First-principles data

shorted MIM capacitor with a wurtzite AlN(0001) layer and SrRuO3(001) electrodes (SrO termination), 8 cation layers in the film, cubic perovskite-type SrRuO3 strained to the film's in-plane lattice, sharp-interface monodomain model by PBEsol on r²SCAN+rVV10 geometries (remark: not checked against measurements; an electrode reconstructed; carriers spilled into the film in r2SCAN+rVV10, so barriers and fields reflect a pinned band edge, not the interface) → electric field in the film perpendicular to the interfaces (positive in the polarisation direction) -26.5 MV/cm